an N vacancy with added F near the interface of HfO2 on GaN(0001), 1.5 Å into the GaN from interface 1, the Ga face, (0001), of GaN against HfO2 by TASK (remark: one site in one model; includes a wider rearrangement of the stack; its depth differs with its charge; the same calculation in HSE06 missed its lab check) -> transition level above valence band of GaN (+2/0) 2.20 eV
a Si dangling bond (backed by three N) with Sb in place of the Si near the interface of Si3N4 on the polar faces of GaN, 5.1 Å into the amorphous Si3N4 from interface 2, the N face, (000-1), of GaN against Si3N4 by DFT-HSE06 (remark: one site in one model; one charge is only metastable; this method missed its lab check) -> transition level above valence band of GaN (-1/-2) 3.33 eV